DFT results

[DFT (LDA)] HgZn4STe4 (R3m): mean atomic volume = 27 A^3/atom
[DFT (PBEsol)] ordered PtSi₀.₅Ge₁.₅ (P3m1): mean atomic volume = 21 A^3/atom
[DFT (LDA)] YSc2Pd3 (P4/mmm): mean atomic volume = 18 A^3/atom
[hybrid DFT (HSE06)] Heusler Co2MnGa (Fm-3m), +2% biaxial strain in the (111) plane (remark: doubtful): mean atomic volume = 14 A^3/atom
[AM05] In₃AlGa₂Sb₆ (P31m): mean atomic volume = 32 A^3/atom
[CHGNet 0.3.0 (machine-learned potential)] GeC (P6̄m2): mean atomic volume = 13 A^3/atom
[GAM] Ta₅W (P4/mmm): mean atomic volume = 18 A^3/atom
[SCAN] MgPbSe2 (P-3m1): mean atomic volume = 25 A^3/atom